DFT results

[DFT-LDA] HfZrTiN₃ (P3m1), neutral interstitial C atom, 24-atom simulation cell: DOS near EF (about ±0.4 eV) = 0.295 states/eV per atom